Computed values

a-InGaZnO₄, O atom (bonded to 1 In, 1 Ga and 2 Zn at 1.83 to 2.61 Å), sample 7, generated by quenching, no defect introduced by HSE06 on r2SCAN geometries (remark: such values missed their lab check; a learned potential made the glass) → quadrupole coupling C_Q of ¹⁷O -3.81 MHz
aqueous cleavage of the Zr-O bond of Zr(OH)3-OSi(OH)3 (a cluster model of a silicate of Zr) by water, 3 extra explicit H2O, pure water, hydrolysis reaction by LC-ωPBE-D3(BJ)/SMD//B3LYP-D4 (remark: this method missed its lab check; the metal has fewer neighbors than in many solids, so may react far more easily than its film; the metal may hold too few waters; ωB97M-V's barriers on metals are below measured ones; forms with a further bridge, which can be much lower, were left out) → Gibbs energy barrier at 25 °C (largest rise from the reactants or any minimum reached first) 49.9 kJ/mol, log10 of the Eyring rate per bond in s⁻¹ (25 °C, in pure water) 4.0
amorphous ZrO2, one H2 molecule, at one cell's bottleneck, in a ring of 4 Zr and 4 O atoms, centred 0.64 Å from the nearest atom of the undisturbed glass, closest contact H to O 1.90 Å by r2SCAN+rVV10 (remark: a learned potential made the glass; bonds of the glass change; for the intact gas, which may also react with the glass) → length of the hop over the barrier 3.1 Å, largest net move of an atom of the glass in the hop over the barrier 1.5 Å, barrier of that single hop from its shallower side (at coarser settings) 0.10 eV, barrier of that single hop from its deeper side (at coarser settings) 1.42 eV
Cu [Fm-3m], substitutional As on the Cu site at the maximum of the generalized stacking fault energy (GSFE) curve for 1/6[11-2] slip on the (111) plane by r2SCAN (remark: not checked against measurements) → segregation energy (on the site nearest the fault plane, negative if bound) -0.137 eV, change in the fault energy per 1% of sites (estimated for a dilute random solution) -8.7 mJ/m²
α-cristobalite SiO2(101) with 4.9 single silanols per nm², Hf atom (in H3HfO3; bonded to 3 O, and to 2 O of the surface) of the adsorbed product of the step O-HfCl(OH)2* + H2O → O-Hf(OH)3* + HCl (earlier: HfCl4 binds at O-H and loses Cl as HCl, then H2O replaces the grafted group's Cl with OH, releasing HCl (twice)), coverage 0.61 per nm² by HSE06 ΔSCF on r2SCAN+rVV10 geometries (remark: not checked against measurements; the product may have lower forms; less sure for a transition metal in a compound) → core-level Hf 4f7/2 binding-energy shift (relative to Hf bonded to 4 Cl in gaseous HfCl4) -1.39 eV
bare Mo(110), reaction SiMe2(C2H4CF3)(NMe2) → C7H15F3NSi* + H* (by C-H scission; SiMe2(C2H4CF3)(NMe2) = (dimethylamino)dimethyl(3,3,3-trifluoropropyl)silane), 1.12 nm² cell, gas at 10 Pa by transition-state theory on rev-vdW-DF2//r2SCAN+rVV10 (remark: this method missed its lab check on sticking probabilities) → Arrhenius activation energy of the reaction from the adsorbed state (250 °C) 0.31 eV, log10 of the rate constant of the reaction from the adsorbed state in s⁻¹ (250 °C) 9.5, log10 of the reverse rate constant in s⁻¹ (250 °C) 2.1, log10 of the reaction probability per collision (250 °C) 0.0
Si(100)-(2×1), with one H on each dimer atom, reaction Si-H* + SiMe3(OMe) → Si-SiMe3* + MeOH (ligand exchange on a hydrogen-ended surface), 1.18 nm² cell by HSE06-D3(BJ)//r2SCAN+rVV10 (remark: not checked against measurements) → adsorption energy before reaction (negative if bound) -0.45 eV, reaction energy (from the separated reactants to the separated products) 0.35 eV, reaction energy (from the separated reactants to the adsorbed products, before desorption) 0.12 eV, desorption energy of the gaseous product 0.24 eV
the reaction SiOC(CH3)(CHC(CH3)(O))* → acac* + Si* on Ru(0001), acac: acetylacetonate by harmonic transition-state theory on rev-vdW-DF2 (remark: this method missed its lab check on barriers) → log10 of the forward rate constant in s⁻¹ (200 °C) 8.3, log10 of the forward rate constant in s⁻¹ (300 °C) 9.1, log10 of the forward rate constant in s⁻¹ (400 °C) 9.7, log10 of the backward rate constant in s⁻¹ (300 °C, per site at unit coverages) 8.4
gaseous ZnMe2(PMe3), name: dimethyl(trimethylphosphine)zinc by r2SCAN-D4//ωB97X-D3(BJ) (remark: not checked against measurements) → vertical ionization energy 7.75 eV, adiabatic ionization energy 6.93 eV
CaCu₂Si₂ (calcium copper silicide) [I4/mmm] by r2SCAN + SOC (remark: not checked against measurements) → ballistic conductance per area (across the (001) plane) 0.677 ×10¹⁵ S/m², ballistic conductance per area (across the (100) plane) 0.562 ×10¹⁵ S/m², ballistic conductance per area (across the (110) plane) 0.555 ×10¹⁵ S/m², ballistic conductance per area (across the (101) plane) 0.590 ×10¹⁵ S/m², ballistic conductance per area (across the (111) plane) 0.569 ×10¹⁵ S/m², ballistic conductance per area (mean over all planes) 0.609 ×10¹⁵ S/m²
uncovered (110) face of tungsten, C atom (in C8H10O2Ru; bonded to O and Ru, and to 3 W of the surface; C-O 1.38 Å, C-Ru 2.10 Å, C-surface W 2.05 to 2.33 Å) of reacted tricarbonyl(2,3-dimethylbutadiene)ruthenium (split into C8H10O2Ru (on W) and CO (on W)), at a coverage of 0.88/nm² by RPBE ΔSCF on r2SCAN+rVV10 geometries (remark: its lab check passed, but had no case like this; other products may be lower) → core-level C 1s binding energy (from the Fermi level, calibrated to one measured line) 284.45 eV
reaction Rh(cod)(Cp)* → Rh(cyclo[CCHCHCHCH])(cod)* + H* on Rh(111) precovered with 10.2 H per nm², 1.57 nm² cell, cod: 1,5-cyclooctadiene by optB88-vdW//rev-vdW-DF2 (remark: the same calculation in rev-vdW-DF2 missed its lab check on clean surfaces' barriers; the barrier may be too high, as the path starts above the reactants' lowest state) → activation barrier from the adsorbed reactant 0.37 eV, energy of the transition state less that on the clean surface, both relative to the gas 0.09 eV